Calculated properties

[ωB97X-D3(BJ)] product complex of the gas-phase protolysis MoCp2Cl2 + HI → MoCp2ClI + HCl, in the singlet electronic state: hydrogen–chlorine distance for the bond that the reaction forms = 1.31 angstrom, Mayer bond order of the new H–Cl bond made by the reaction = 0.87
[ωB97X-D3(BJ)] gas-phase adduct of In(NH2)Cl2 with NH3 preceding protonolysis to In(NH2)2Cl and HCl, in the singlet electronic state: hydrogen–chlorine distance for the bond that the reaction forms = 3.16 angstrom, Mayer bond order of the new H–Cl bond made by the reaction = 0.00
[ωB97X-D3(BJ)] gas-phase intermediate on the protolysis route from W(NH2)3Cl2 + NH3 to W(NH2)4Cl + HCl, doublet, whose only reacting bonds are the old H-N and the new W-N, off the path: hydrogen–chlorine distance for the bond that the reaction forms = 2.04 angstrom, Mayer bond order of the new H–Cl bond made by the reaction = 0.23